Within r²SCAN shifted to the HSE06 gap, MnCoNaSe3 (P21/m) is found to have a refractive index n at 48° from [100] (λ = 589 nm) of 2.65, a refractive index nb at 589 nm of 3.17 and a principal refractive index at 589 nm (axis inclined 31° to c) of 2.79.
MnSr2Br6 (P21/c) was studied in r²SCAN+U+rVV10 shifted to the HSE06 gap, where its refractive index for 589 nm light polarised parallel to the a-axis equals 1.91, its refractive index along c* at a wavelength of 589 nm equals 1.92 and its refractive index nb at 589 nm equals 1.93.
HfCsS3 (C2/c) was studied in r²SCAN+rVV10 shifted to the HSE06 gap, where its refractive index n at 5° from [100] (λ = 589 nm) equals 2.24, its refractive index nb at 589 nm equals 2.35 and its refractive index approximately perpendicular to (001) at a wavelength of 589 nm equals 2.49.
Within r²SCAN shifted to the HSE06 gap, NpScYO6 (P-31c) is found to have a n(E ⊥ c) at 589 nm of 2.16 and a refractive index nc at 589 nm of 1.99.
Within r²SCAN shifted to the HSE06 gap, Ga2Fr2Sb2O7 (P-3m1) is found to have a n(E ⊥ c) at 589 nm of 1.86 and a refractive index nc at 589 nm of 1.80.
Ag2GeO2F2 (C2/m) was studied in r²SCAN shifted to the HSE06 gap, where its refractive index at 589 nm nearly normal to the bc plane equals 2.01, its refractive index nb at 589 nm equals 2.03 and its principal refractive index at 589 nm (axis inclined 8° to c) equals 2.06.
La5O2NS4 (C2/m) was studied in r²SCAN shifted to the HSE06 gap, where its principal refractive index at 589 nm (axis inclined 31° to c) equals 2.48, its refractive index nb at 589 nm equals 2.51 and its refractive index n at 20° from [100] (λ = 589 nm) equals 2.57.
PuK4O5 (P-1) was studied in r²SCAN shifted to the HSE06 gap, where its refractive index n at 28° from [100] (λ = 589 nm) equals 1.84, its refractive index at 589 nm in a direction 36° from the b axis equals 1.92 and its principal refractive index at 589 nm (axis inclined 19° to c) equals 2.36.
Within r²SCAN shifted to the HSE06 gap, TiCdO3 (Pmc21) is found to have a refractive index for 589 nm light polarised parallel to the a-axis of 2.43, a refractive index nb at 589 nm of 2.44 and a refractive index nc at 589 nm of 2.42.
PbP2O7 (P21) was studied in r²SCAN shifted to the HSE06 gap, where its principal refractive index at 589 nm (axis inclined 3° to c) equals 1.72, its refractive index nb at 589 nm equals 1.78 and its refractive index at 589 nm nearly normal to the bc plane equals 1.80.
Within r²SCAN+rVV10 shifted to the HSE06 gap, SnF2 (Cc) is found to have a refractive index n at 39° from [100] (λ = 589 nm) of 1.91, a refractive index nb at 589 nm of 1.92 and a principal refractive index at 589 nm (axis inclined 20° to c) of 2.00.
Within r²SCAN+rVV10 shifted to the HSE06 gap, C18H20Cl6N2O2Pt (P-1) is found to have a refractive index n at 22° from [100] (λ = 589 nm) of 1.76, a principal refractive index at 589 nm (axis inclined 50° to c) of 2.00 and a refractive index at 589 nm in a direction 34° from the b axis of 2.16.